Calculations on the recoil ejection of HfBr from the surface of monoclinic HfO2(-111), initially bare, with 0.8 HBr per nm² added (outward-normal kick to the whole HfBr group incl. shared ligands, 6 Hf-O and 2 Br-Hf bonds to the surface, Hf 2.03 Å below the highest atom, 1.31 nm² cell, 0 K) with RPBE on r2SCAN geometries (remark: not checked against measurements) yield an unrelaxed removal energy of neutral HfBr (all atoms fixed) of 20.99 eV.

Calculations on the recoil ejection of Cl from the surface of HCl-treated Si(111) (starting termination of one H per top Si, uptake of 3.5 HCl per nm²) (chlorine at the very top of the slab, attached through 1 Cl–Si bond, recoiling perpendicularly outward, 0 K, 1.15 nm² cell) with DFT (r2SCAN) (remark: this method missed its lab check on differences between elements' cohesive energies) yield an E_removal (neutral Cl to infinite separation, unrelaxed) of 4.39 eV.